Calculated properties

Within r²SCAN+rVV10, AlMe2(OiPr) adsorbed on Ru(0001), with a full layer of H in fcc hollows (non-dissociative adsorption, θ = 0.99 nm⁻²) (remark: at best metastable, as a reacted form is lower in r2SCAN+rVV10) is found to have a shortest adsorbate–surface H–Ru distance of 2.39 Å, a largest C-O bond length change, adsorbed minus free molecule of -0.022 Å, a largest C-H bond length change, adsorbed minus free molecule of 0.016 Å and a largest Al-O bond length change, adsorbed minus free molecule of 0.010 Å.

atomic hydrogen on the bare RuAl(110) surface (1.00/nm² coverage) was studied in rev-vdW-DF2, where its shortest adsorbate–surface H–Ru distance equals 1.81 Å.